Computed values

Q: What does AM05 give for ZrV2C (space group Cmcm) (remark: doubtful: it includes the strain energy of another functional's geometry)?
A: The formation energy from the elements is -0.37 eV per atom.

Q: What does DFT-r2SCAN give for orthorhombic HfTiNb4 (space group Amm2, No. 38) (1/1 superlattice)?
A: The mass density is 8.938 g/cc, the average nearest-neighbor distance ⟨d_NN⟩ is 2.732 Å, the unit-cell edge length a is 4.908 Å, the unit-cell parameter b is 3.376 Å, the cell length c is 13.41 Å and the mean bond length at the Ti site for 14-fold coordination is 3.083 Å.

Task: estimate the DFT-r2SCAN result for tetragonal ReMoB2 (space group I-4m2, No. 119) (1/1 superlattice).
Answer: formation energy from the elements -0.31 eV per atom

As measured, InSn (phase not stated) has a band gap of 0 eV (a metal, no gap).
Q: What does GW (G0W0@PBEsol) give for hexagonal InSn (space group P-6m2, No. 187) (1/1 superlattice)?
A: The theoretical VBM–CBM gap is 0.00 eV.

Task: estimate the DFT-r2SCAN result for rhombohedral Ti2Fe3As2 (space group R3m, No. 160).
Answer: volume 12.9 Å^3/atom

Task: estimate the DFT-r2SCAN result for monoclinic KInS2 (space group C2, No. 5).
Answer: conduction-band effective mass 0.38 m_e

Q: What does SevenNet-0 (machine-learned potential) give for cubic VFe2Si (space group F-43m, No. 216)?
A: The formation energy from the elements is -0.36 eV per atom.

Task: estimate the DFT-HSE06 result for orthorhombic Cu3Al (space group Pmmn, No. 59).
Answer: volume 12.5 Å^3/atom

Q: What does DFT-r2SCAN give for tetragonal CoIrAl2 (space group P4/mmm, No. 123) (1/1 superlattice) (remark: doubtful: the average over energy may be far from the value at the Fermi level itself, and can even change the other way)?
A: The DOS near E_F (about ±0.4 eV) is 0.223 states/eV per atom.

Q: What does DFT-PBEsol give for monoclinic Mo2W2Ir2PtAg (space group Pm, No. 6) (2/2 superlattice)?
A: The volume is 14.9 Å^3/atom.

Task: estimate the DFT-PBEsol result for LaYN2 (space group P4/nmm) (2 + 2 superlattice).
Answer: DOS near E_F (about ±0.4 eV) 0.101 states/eV per atom

Task: estimate the rSCAN result for LiHg2InSe2S2 (space group C2) (1 + 1 superlattice).
Answer: formation energy from the elements -0.65 eV per atom